At the r²SCAN on r²SCAN+rVV10 geometries level, a surface Hf atom (bonded to 6 O, and to O of the adsorbate; 1.4 Å below the adsorbate-free surface's top heavy atom) beside intact adsorbed MoO2Cl2 on clean (-111)-oriented monoclinic HfO2 surface (coverage 0.76 per nm²) shows a Hf Bader charge (ground state) of 2.64 e and a Bader charge on Hf in the core-hole state, including the charge of the hole of 2.79 e.

According to RPBE at r²SCAN's lattice, Al on Si's site next to F on O's site in alpha-quartz SiO2 (P3221) (charge 0, C1 symmetry) has an average distance between the defect Al atom and 3 neighboring O atoms of 1.704 Å and a F-Si bond distance at the defect site of 1.673 Å.

According to r²SCAN on r²SCAN+rVV10 geometries, a free-standing (111) film of 5 cation layers cut from polar orthorhombic (Pca21) ZrO2 (polar axis c, with 4 H2O taken up on each face per 46 Å² cell) (remark: not checked against measurements) has an energy of the parent bulk crystal relative to the bulk monoclinic (P21/c) phase of 50.0 meV per cation.

At the RPBE level, Bi at the coincidence interface of Cu(111) with N-terminated TiN(111) (one solute atom per 0.66 nm², matched at 4:3 surface cells, rotated by 30°, TiN strained by -2.4% and -2.4%) (remark: not checked against measurements; an idealized interface, with no sites tried inside the TiN) shows a segregation energy at the preferred site with respect to the substitutional position in bulk Cu (negative = exothermic) of 0.05 eV.

According to r²SCAN on PBEsol geometries, randomly distributed substitutional F on Ru sites in RuAl (ruthenium monoaluminide) (Pm-3m, #221) (2.8 per 100 lattice sites, or 6% of the Ru sites) (remark: many defects may have changed form on relaxing) has a rough proportion of the projected density of states (PDOS) at the Fermi energy due to ruthenium of 100 %, a rough proportion of the projected density of states (PDOS) at the Fermi energy due to aluminum of 0.0 % and a rough proportion of the projected density of states (PDOS) at the Fermi energy due to fluorine of 0.0 %.

At the RPBE level, TaN (tantalum(III) nitride) (P-6m2, #187) (WC-type structure, in compression along [10-10], other stresses relaxed) (remark: not checked against measurements) shows a first-peak true compressive stress of the perfect crystal of 99.2 GPa and a nominal compressive strain at the stress maximum of 16.6 %.

According to B2GP-PLYP-D3(BJ)//ωB97X-D3(BJ), the gas-phase dissociative ionization e⁻ + RhCp(CO) → Rh(CO)⁺ + Cp + 2 e⁻ (remark: not checked against measurements; a ground state's spin is unsure) has a thermodynamic threshold energy at 0 K of 11.15 eV.

According to r²SCAN+rVV10, InEt3 adsorbed on bare β-Ga2O3(010) (coverage 0.73 per nm², intact) (remark: partly dissociated, with a bond stretched by over 18%; the surface is metastable, as it has a lower form; at best metastable, as a reacted form is lower in r2SCAN+rVV10; a bond of the surface opens) has a Bader charge on the adsorbate (net, positive for electron loss) of 0.35 e and an adsorption-induced vacuum level shift of -0.85 eV.

At the r2SCAN level, wurtzite Al0.67Sc0.33N co-doped with Mg (4.17% of cation sites) and Ti (4.17% of cation sites) (stress-free, one quasi-random Al28Sc16Ti2Mg2N48 cell) shows an open-circuit longitudinal sound velocity along the c axis of 8.55 km/s.

At the r2SCAN level, the P21/c monoclinic phase of Hf0.5Zr0.5O2 with Sc dopants at 12.5% of cation sites and charge-neutralizing O vacancies at 3.12% of sites (clamped to the polar phase's (111) plane at +2% biaxial strain, in its own lowest orientation, one quasi-random Hf14Zr14Sc4O62 cell) (remark: not checked against measurements) shows a calculated band gap Eg (counting any defect levels) of 4.09 eV.

At the RPBE//r²SCAN+rVV10 level, the reaction Ni(CO)4 → Ni(CO)3* + CO* (dissociative adsorption) on bare Ru(0001) (1.01 nm² cell) (remark: not checked against measurements; other bonds change too) shows a ΔE_rxn from the separated reactants to the product of -2.21 eV.

At the r²SCAN+rVV10//rev-vdW-DF2 level, CH2CHCHCHCHCHCC(a) → CHCHCHCC(a) + CH2CHCH(a) on the copper (111) surface (remark: not checked against measurements) shows a reaction energy with each species adsorbed separately of 1.12 eV.